First-principles data

HSEsol run on hexagonal PtSc6Se2 (space group P-62m) finished: mean atomic volume = 19.6 Å^3/atom
HSE06 run on cubic InCu4Pd (space group F-43m) finished: near-Fermi-level density of states (DOS, window half-width ≈ 0.4 eV) = 0.256 states/eV per atom
GAM run on orthorhombic CuV12Ge3 (space group Pmmm), v_V^0 center (site 3 of 5), relative to the pure elements, supercell of 32 atoms (remark: doubtful: it includes the strain energy of another functional's geometry) finished: formation enthalpy = 3.17 eV
r2SCAN run on Sc3Rh2Al (space group P4/mmm), (110) surface, 4.6 Å film finished: calculated E_g = 0.00 eV
PBEsol run on Sr10TeSSe8 (space group Cmmm) finished: formation energy referenced to the I4/mmm phases of Sr5SSe4 and Sr5TeSe4 = 4.494 meV per atom
LDA run on In3Ga3N2As4 (space group Cm), O substituting for N, 1 in 6 (remark: doubtful: it includes the strain energy of another functional's geometry) finished: substitution energy E_sub = -1.83 eV
PBEsol run on W2Ru3Ir3 (space group P-6m2), neutral W-on-Ru antisite, 24-atom cell, from the pure elements finished: formation enthalpy = 0.75 eV
HSE06 run on tetragonal GaNb(001) surface (space group I4_1/amd), 14.8 Å slab (remark: doubtful: it includes the strain energy of another functional's geometry) finished: surface energy σ = 2.37 J m⁻²